First-principles data

We ran r2SCAN+rVV10 on ZnInPS in R3m, rhombohedral and found that its density ρ is 4.45 g/cm³, its energy above the convex hull of competing phases is 69 meV atom⁻¹ and its cohesive energy (E_coh) is 3.33 eV per atom.